crystal	space group	method	remark	energy of mixing from ZnO and LaO in the F-43m structure [meV/atom]
LaZnO2	P4/mmm, #123	DFT-PBE	doubtful: the cell and its end members may not have kept one structure	-211.6